Computed values

optB88-vdW//rev-vdW-DF2 run on surface step CHC* + O* → C2* + OH* on the (0001) face of ruthenium (remark: not checked against measurements) finished: reaction energy (each species adsorbed separately) = 1.22 eV
rev-vdW-DF2 run on SiO2 (amorphous, surface OH: 4.1 nm⁻²), band of the O-H stretch of weakly hydrogen-bonded OH bonded to Si (one mode per cell) at the reacting site after the step O-H* + SiMe3Cl → O-SiMe2Cl* + CH4, lateral cell size 1.5 nm² (remark: not checked against measurements; one small patch, and a learned potential made the glass; the product may have lower forms) finished: infrared intensity (per cell, field normal to the surface) = 14 km/mol
DD-r2SCAN run on sinoite (disilicon dinitride oxide), Zn(Si) defect, lowest-energy configuration for each charge state (remark: not checked against measurements) finished: relaxation volume (charge -2, Fermi level at the valence band top) = 14.5 Å³, relaxation volume (charge -2, Fermi level at the conduction band bottom) = -5.8 Å³, slope of the formation energy with tensile biaxial strain in the (001) plane (charge -2, Fermi level at the valence band top) = -239 meV/%, slope of the formation energy with tensile strain under uniaxial stress along [100] (charge -2, Fermi level at the valence band top) = -132 meV/%
GGA-PBEsol run on TiO2 (rutile), (111)-oriented film at 50% of the full misfit strain on MoO2, C2/c symmetry, axes of the ideal rutile cell, a ≤ b (remark: not checked against measurements) finished: lattice constant a = 4.657 Å, lattice constant b = 4.657 Å, lattice constant c = 2.927 Å, volume per formula unit = 31.73 Å³, largest deviation of a cell angle from 90° = 1.5 degrees
GGA-PBEsol run on P21/c-HfO2, in-plane lattice fixed to the polar phase's (111) plane at +2% biaxial strain, most stable orientation of this phase (remark: not checked against measurements) finished: energy relative to the polar Pca21 film = -21.4 meV per formula unit
RPBE//rev-vdW-DF2 run on ZnCl2 adsorbed on Ir(111) (remark: the same calculation in rev-vdW-DF2 missed its lab check on binding energies) finished: harmonic free energy of adsorption at 10 Pa (200 °C) = 0.61 eV, harmonic free energy of adsorption at 10 Pa (300 °C) = 0.85 eV, harmonic free energy of adsorption at 10 Pa (400 °C) = 1.08 eV
r2SCAN+rVV10 run on P21/c-ZrO2, in-plane lattice fixed to the polar phase's (011) plane at +1% biaxial strain, most stable orientation of this phase finished: density = 5.869 g/cm³, effective polar phonon frequency = 334 cm-1
GGA-PBEsol run on Al3Ni [Pnma], anti-site disordering, long-range order parameter S = 0.00, with 1 fully ordered and 0 fully disordered (remark: the lattice partly rebuilt itself on relaxing; a cell changed shape, which a film might not allow) finished: density of states at the Fermi level = 0.34 states/(eV atom), energy above the perfect crystal = 0.158 eV/atom